Calculated properties

formula, case, theory, Zn 4s share of the orbital emptied by vertical ionization [%], O 2p share of the orbital emptied by vertical ionization [%], O 2s share of the orbital emptied by vertical ionization [%], share of the orbital emptied by vertical ionization that lies outside the free atoms' occupied shells [%], root-mean-square radius of the orbital emptied by vertical ionization [Å]
gaseous Zn(acac), name: (acetylacetonato)zinc, ωB97M-V//ωB97X-D3(BJ), 70, 10, 4, 14, 1.7